Computed values

- adsorbed Sb monomer on the clean (0001) surface of beta-Si3N4, unreacted on the surface: r²SCAN+rVV10 (remark: this method missed its lab check; the surface is metastable, as it has a lower form) E_bind vs. free atom (> 0 if bound) 3.07 eV